Computed values

According to GGA-PBEsol, arsenic-substituted Al0.75Sc0.25N in the wurtzite structure at an anion-site concentration of 8.33% (stress-free, Al36Sc12N44As4 SQS supercell, one configuration) (remark: not checked against measurements) has an a of 3.305 angstrom and a lattice constant c of 5.040 angstrom.
According to r2SCAN+rVV10, wurtzite GaN co-doped with Li (4.17% of cation sites) and Si (8.33% of cation sites) (stress-free, Ga42Si4Li2N48 SQS supercell, one configuration) (remark: not checked against measurements) has an a of 3.158 angstrom and a lattice constant c of 5.135 angstrom.